Calculated properties

Q: What does r²SCAN+rVV10 give for the neutral V$_{\mathrm{Co}}$ defect in CoAgCu$_{4}$ (space group P4mm, #99) (54-atom cell)?
A: The N(E) within ~0.4 eV of E$_{F}$ is 0.417 states/eV per atom, the spin polarization P close to the Fermi level is -28.72 %, the M$_{tot}$ per cell is 13.98 Bohr magnetons and the highest spin moment of any atom is 1.921 Bohr magnetons.

Q: What does HSE12s give for the P$_{\mathrm{N}}$ defect in V$_{4}$In$_{2}$CN (space group P-3m1, #164) (1 in 4) (remark: doubtful: the cells may differ in a second way, such as a distortion that only some of them made, so their differences needn't come from the stated change)?
A: The N(E) within ~0.4 eV of E$_{F}$ is 0.501 states/eV per atom.

Task: estimate the v2-sregTM result for InMn2Rh3 (space group P4/mmm).
Answer: N(E) within ~0.4 eV of E$_{F}$ 0.648 states/eV per atom, spin polarization P close to the Fermi level 60.28 % and highest spin moment of any atom 3.617 Bohr magnetons

Task: estimate the HSE06 hybrid DFT result for the neutral V$_{\mathrm{O}}$ defect (next to 1 Ca and 3 In) in CaIn$_{5}$O$_{8}$ (space group F-43m, #216) (56-atom cell).
Answer: N(E) within ~0.4 eV of E$_{F}$ 0.083 states/eV per atom